First-principles data

Calculations on the fifth transition state in the aqueous cleavage of the Si-Sn bond of SiF3-SnH3 (a cluster model of SiGeSn) by OH⁻ (3 further explicit waters, etchant at 1 mol/L, associative path; at this point: H transfer) with B3LYP-D4/C-PCM yield an internuclear distance of the scissile Si–Sn bond to the leaving group of 4.501 Å and a magnitude of the imaginary frequency ν‡ of 1312 1/cm.